Computed values

Crystal & Symmetry & System & Method & Remark & Result \\
\hline
monoclinic ZrO2 & P21/c & F interstitial defect paired with substitutional N on the O site, charge -1, spin 1/2, on the O site with 3 Zr at a mean 2.09 Å, about C1 symmetry, nucleus: Zr with 7 O at 2.05 to 2.29 Å, 4.4 Å from the atom with the most spin & DFT-HSE06 & this charge is never the stable one; the isotropic part is numerically unsure by about 3 MHz; the isotropic part lacks core polarization & ⁹¹Zr principal hyperfine coupling constant of smallest magnitude -3.92 MHz; ⁹¹Zr hyperfine interaction tensor eigenvalue of second-largest magnitude -4.02 MHz; ⁹¹Zr hyperfine interaction tensor eigenvalue of greatest magnitude -7.58 MHz \\
hafnon (HfSiO4) & - & substitutional N on the O site paired with substitutional B on the Si site, charge +3, spin 1/2, about C1 symmetry, nucleus: Si with 4 O at 1.62 to 1.64 Å, 3.06 Å from the atom with the most spin & DFT-HSE06 & the isotropic part lacks core polarization & weakest principal silicon-29 hyperfine coupling 0.50 MHz; ²⁹Si A-tensor principal component of second-largest magnitude 0.55 MHz; largest-magnitude principal component of A(²⁹Si) -0.89 MHz \\
substitutional Si on an Al site near the amorphous Al2O3/amorphous InGaZn4O7 interface & - & 0.5 Å into the amorphous Al2O3 from interface 1, at a site bonded to 5 O, Fermi level at the VBM of amorphous InGaZn4O7, against Si and fcc Al & DFT-HSE06 & one site in one model; a hybrid's energy for a metal is a doubtful reference; not checked against measurements & formation energy of the defect with charge q = +1 -1.43 eV \\
anatase-type TiO2 with Ti-site co-doping by 1 La and 1 V per 16 formula units & - & energetically preferred among sampled configurations, mechanically free, P1 structure, axes a ≤ b of the anatase parent cell & DFT (LDA) & the same calculation in PBEsol on the r2SCAN+rVV10 structure missed its lab check & ε∞ along a 6.75; ε∞ (E ∥ b) 6.46; optical dielectric constant along the c axis 6.17 \\
CdTe & - & tellurium–cadmium divacancy, charge +2, atom: Cd with 3 Te at 2.74 to 2.78 Å, 3.5 Å from the defect & HSE06 ΔSCF on r2SCAN geometries & such values missed their lab check, which had only other elements & Cd 3d core-level shift relative to the perfect crystal 0.98 eV \\
clean rutile SnO2(110) surface after O → 2 Br exchange at 3.1 O sites per nm² & - & simulation cell with a 1.29 nm² cross-section parallel to the surface & r2SCAN+rVV10 & sensitive to the slab's thickness & avg. Bader partial charge prior to modification, surface Sn binding 1 added Br 2.55 e; ⟨q_Bader⟩ after modification, surface Sn coordinated by 1 added Br 2.47 e; average backbond length to O before the modification for surface Sn bound to 1 of the added Br (intact backbonds only) 2.070 angstrom; average backbond length to O after the modification for surface Sn bound to 1 of the added Br (intact backbonds only) 2.071 angstrom \\
reaction SiHCl3* → SiHCl2* + Cl* on Si-terminated MnP-type RhSi(011) (axes b < a < c) precovered with 7.6 Cl per nm² & - & 1.58 nm² of surface per periodic cell & rev-vdW-DF2 & this method missed its lab check on clean surfaces' barriers; the layer rearranges into a higher form than its reference, and a lower one may exist; the clean surface's value is doubtful; it binds differently on the clean surface & ΔΔE_TS (covered − clean, each vs. gas phase) 2.01 eV \\
bare Ir(111) surface & - & band of the rock of CH3 bonded to N (the highest in wavenumber of 3 such; one mode per cell) at the reacting site after the step SiMe3* → SiMe2* + Me* (earlier: SiMe3(NMe2) dissociates at its bond to NMe2), cell covering 1.0 square nanometres & rev-vdW-DF2 & such values missed their lab check in r2SCAN+rVV10; the product may have lower forms & ω_harm 1156 cm^-1 \\
α-Al2O3 & R-3c & Ge on Al's site next to Si on Al's site, charge -1, spin 1/2, about C3 symmetry, nucleus: Ge with 3 O at 2.04 Å, part of the defect and with the most spin & PBEsol on HSE06 geometries & this charge is never the stable one & nuclear quadrupole coupling constant CQ of ⁷³Ge 137 MHz; atomic spin population (Voronoi partitioning) 0.523 electrons \\
acetylacetone (enol) adsorbed on α-cristobalite SiO2(101) with 4.9 Si-H per nm² & - & 0.61 intact molecules per nm² & HSE06-D3//r2SCAN+rVV10 & not checked against measurements; at best metastable, as a reacted form is lower in r2SCAN+rVV10 & adsorbate binding energy Eb (more negative = stronger binding) -0.46 eV \\
monolayer SnSiSSe adopting the SnS structure, with Si and S located above Sn and Se & - & geometry optimization started from a polar phase & r2SCAN+rVV10 & not checked against measurements; another form is lower than the polar one & effective charge from the dipole moment per metal atom divided by its polar displacement 4.0 e \\
Ga2O3 in the amorphous phase & - & Ga atom (bonded to 4 O at 1.83 to 1.91 Å) (the lower in coupling of 2 such), melt-quench model no. 5, without defects & r2SCAN with semicore states & such values missed their lab check; a learned potential made the glass & NQCC C_Q for Ga-71 -30.8 MHz \\
gas-phase dissociative ionization e⁻ + GeMe3(OMe) → GeMe2(OMe) + CH3⁺ + 2 e⁻ & - & - & CCSD(T)//ωB97X-D3(BJ) & not checked against measurements & thermochemical threshold at 0 K 13.27 eV \\
adsorbed CH3CH2O on Rh(111) (cyclopentadienyl precoverage 1.9 nm⁻²) & - & 1.57 nm² of surface per periodic cell & optB88-vdW//rev-vdW-DF2 & the same calculation in rev-vdW-DF2 missed its lab check on clean surfaces & formation energy (gas-phase references: CH4, H2O, H2) 1.24 eV \\
cubic BAs & F-43m & [100] tensile test at a constant confining pressure of 4 GPa, other stresses relaxed, stress and strain measured from the hydrostatically compressed state & DFT-r2SCAN & - & ε_trans along [010] at ε_axial = +1% -0.2 %; ε_trans along [010] at ε_axial = +2.5% -0.5 %; ε_trans along [010] at ε_axial = +5% -0.9 %; ε_trans along [010] at ε_axial = +7.5% -1.2 %; ε_trans along [010] at ε_axial = +10% -1.4 %; ε_trans along [010] at ε_axial = +12.5% -1.6 % \\
Si(100)-(2×1):H with one H bonded to each Si of every dimer & - & gain peak (mostly the symmetric C-H stretch of CH3 bonded to C) in the infrared difference spectrum (after less before, reacting groups only, field normal to the surface, 20 cm-1 line width) of the step Si-H* + Ru(EtCp)(dmpd) → Si-Ru(EtCp)* + Hdmpd (dmpd = 2,4-dimethylpentadienyl), cell covering 1.2 square nanometres & r2SCAN+rVV10 & not checked against measurements; the product may have lower forms & gain in integrated IR intensity per cell, taken as that of one line of matching height 1.9 km/mol \\
4H-SiC & - & C self-interstitial paired with substitutional Mg on the Si site, most stable configuration of each charge state & DD-r2SCAN & not checked against measurements & minimum principal component of the elastic dipole tensor, charge state -1, Fermi level at the valence band maximum (positive for expansion) 15.1 eV; intermediate principal component of the defect elastic dipole in charge state -1, Fermi energy at the valence-band maximum, positive for a defect that expands the host 23.4 eV; largest principal value of the elastic dipole tensor in charge state -1 with the Fermi level at the VBM (positive for lattice expansion) 39.7 eV \\
one Zn adatom on unpassivated Ge(100) with buckled Ge–Ge dimers in a p(2×2) arrangement & - & unreacted with the surface & DFT-PBEsol & the same calculation in r2SCAN+rVV10 missed its lab check & energy released on adsorbing a free atom from vacuum (positive if exothermic) 1.07 eV \\
amorphous HfO2 with 6.7 OH per nm² & - & Cl atom (in Cl3Zr; bonded to Zr; one of 2 alike) of the adsorbed product of the step O-H* + ZrCl4 → O-ZrCl3* + HCl, coverage 0.84 per nm² & r2SCAN ΔSCF on r2SCAN+rVV10 geometries & not checked against measurements; one small patch, and a learned potential made the glass; the product may have lower forms & Cl 2p3/2 core-electron binding energy shift (ΔCEBE) relative to Cl bound to Zr in an isolated ZrCl4 molecule -2.96 eV; Cl 2p3/2 BE shift, initial-state part (reference: Cl bonded to Zr in gas-phase ZrCl4) -2.13 eV; core-hole screening part of the Cl 2p3/2 CLS relative to Cl bonded to Zr in an isolated ZrCl4 molecule -0.83 eV \\
clean anatase TiO2(101) & - & O atom (in C9H21O3Ti; bonded to C and Ti) of the adsorbed product of the step Ti(OiPr)4 → Ti(OiPr)3* + OiPr*, surface concentration Γ = 0.86 nm⁻² & r2SCAN ΔSCF on r2SCAN+rVV10 geometries & its lab check passed, but had no case like this; the product may have lower forms & BE(O 1s) relative to E_vac of the surface prior to adsorption (single-line experimental calibration) 537.24 eV; XPS chemical shift of O 1s from the substrate component 1.66 eV; initial-state contribution to the O 1s core-level shift relative to the substrate peak 0.86 eV; screening component of the substrate-referenced oxygen 1s binding-energy shift 0.80 eV \\
SiCl2OCH3* → CH3O* + SiCl2* on the Si-terminated HfSi(210) surface (b < c < a) & - & - & RPBE//rev-vdW-DF2 & - & activation energy from the adsorbed reactant 0.52 eV \\
B-substituted GaP (F-43m, 3.12% B occupancy on the Ga site, 7.7×10²⁰ cm⁻³) & - & without spin-orbit coupling, periodic arrangement of neutral dopant atoms, undoped bulk r2SCAN cell dimensions & HSE06 on r2SCAN geometries & not checked against measurements & undoped-host L-valley offset EL − Ec 0.240 eV; change in L-valley energy upon doping, measured from the conduction band edge -0.033 eV; undoped-host Γ-valley offset EΓ − Ec 0.508 eV; doping-induced change in the conduction valley offset EΓ − Ec 0.020 eV \\
AlN(10-10) fully covered with Al–NH2 and N–H groups (one adsorbate per top-layer Al or N) & - & band of the rock of NH2 bonded to Al (the lower in wavenumber of 2 such; 2 modes per cell) at the reacting site after the step N-H* + HfCl4 → N-HfCl3* + HCl, cell covering 0.9 square nanometres & r2SCAN+rVV10 & not checked against measurements; noisy force constants; the product may have lower forms; less sure, as it couples to atoms that were held & out-of-plane IR intensity per cell 1.3 km/mol \\
Ti on C(111) diamond fully capped with H (one per top C atom), single-adatom limit & - & - & transition-state theory on HSE06//r2SCAN+rVV10 & the same calculation in r2SCAN+rVV10 missed its lab check on barriers; a barrier under about 0.01 eV isn't resolved; the prefactor is assumed, and may be tenfold off; only a scale, as the barrier is under 3 kT & single-path hopping rate in the most favourable direction at 25 °C 5.3e+12 s⁻¹; single-path hopping rate in the most favourable direction at 100 °C 6.9e+12 s⁻¹; single-path hopping rate in the most favourable direction at 250 °C 1e+13 s⁻¹; single-path hopping rate in the most favourable direction at 400 °C 1.3e+13 s⁻¹ \\
bare (100) face of TiN & - & surface Ti atom (bonded to 5 N, and to Cl of the adsorbate; 0.1 Å below the adsorbate-free surface's top heavy atom; one of 2 alike) beside intact adsorbed HfCp2Cl2, surface concentration Γ = 0.86 nm⁻² & r2SCAN+rVV10 & - & distance from Ti to its nearest bonded N neighbour 2.06 angstrom; maximum bond distance r_max(Ti–N) 2.13 angstrom; Ti(surface)-Cl(adsorbate) bond distance 2.68 angstrom \\
amorphous ternary oxide containing indium and gallium in a mole ratio of 1 to 5 & - & Ga atom (bonded to 4 O; 3.57 Å from the defect) at an O vacancy holding one H (charge +1; as H on metal; the missing O was bonded to 3 Ga; nearest metals Ga at 1.8 Å, Ga at 1.9 Å, Ga at 2.2 Å, Ga at 3.6 Å and Ga at 3.8 Å) & DFT-r2SCAN & such values missed their lab check; a learned potential made the glass & NQCC C_Q for Ga-71 17.4 MHz; quadrupolar asymmetry parameter ηQ 0.78 \\
wurtzite GaN & P63mc & Al on Ga's site next to Mn on Ga's site, charge 0, spin 2, about Cs symmetry, nucleus: Ga with 4 N at 1.95 Å, 3.18 Å from the atom with the most spin, mean of 2 alike & DD-PBE0 on HSE06 geometries & - & atomic spin population (Voronoi partitioning) 0.009 electrons \\
a-InGaZnO4 cooled at a rate of 270 × 10¹² K/s & - & O atom (bonded to 3 In and 1 Ga; 2.65 Å from the defect) at an O vacancy with one H 3.0 Å away (charge -1; as H on metal; the missing O was bonded to 1 In, 1 Ga and 1 Zn; the metals nearest to the vacant site are Zn at 1.6 Å, In at 2.0 Å, Ga at 2.5 Å, Zn at 3.1 Å and Zn at 3.5 Å) & LAK on r2SCAN geometries & such values missed their lab check; a learned potential made the glass; it may ionize in a larger cell; metals trap two of the electrons, and in HSE06 such forms are almost never as stable as charge +1; includes a lasting rearrangement of the glass & C_Q(¹⁷O) -2.83 MHz \\
tetragonal Nb4N3 & I4/mmm & vacancy-mediated Pt diffusion, Nb-site substitutional–vacancy pair, vacancy also on the Nb site & RPBE on r2SCAN geometries & not checked against measurements; activation energies built on it missed their lab check & barrier to migration parallel to the (001) plane 3.55 eV; Em (3D), upper bound 3.85 eV; energy of the highest solute–vacancy exchange transition state above the lowest-energy solute–vacancy pair 1.73 eV \\
Si3N4(0001) (β phase, NH2: 6.0 nm⁻², NH: 6.0 nm⁻²) & - & C atom (in a molecule with no bond to the surface; bonded to H, 2 C and Zr; one of 5 alike) of intact adsorbed ZrCp(NMe2)3, surface concentration Γ = 0.67 nm⁻² & r2SCAN+rVV10 & - & C–H bond length 1.08 angstrom; min. C-C bond distance 1.41 angstrom; maximum bond distance r_max(C–C) 1.42 angstrom; C–Zr bond length 2.58 angstrom; height above the topmost non-hydrogen atom of the adsorbate-free surface 6.1 angstrom \\
CuAu-I ordered In0.5Ga0.5As & - & substitutional Cu on the Ga site, net spin moment: 1 μB for charge -1, 0 μB for charge -2 & DFT-r2SCAN & one charge would lose its carrier to a band; from an extrapolated curve; such barriers missed their lab check, and real ones can be far lower & classical electron trapping barrier from configuration-coordinate potential energy curves, defect charge -1 before capture 0.08 eV; classical h⁺ capture barrier (CCD curve crossing, q_initial = -2) 0.40 eV \\
amorphous In-Ga-Zn oxide (In:Ga:Zn = 2:1:1) & - & Zn atom (bonded to 5 O; to 4 O without the defect; 2.50 Å from the defect) at two interstitial H from a split H2 (charge 0; as one H on metal and a hydroxyl; the metals nearest to either H are In at 1.7 Å, Zn at 2.5 Å, Ga at 2.6 Å, In at 2.6 Å and Ga at 3.0 Å) & DFT-r2SCAN & not checked against measurements; a learned potential made the glass; the structure isn't a minimum in HSE06; with the core hole its sign may differ & initial-state contribution to the Zn 1s binding energy shift from the average over Zn atoms in the defect-free film 0.07 eV; initial-state Zn 1s core-level binding energy shift relative to the same atom in the defect-free structure 0.02 eV \\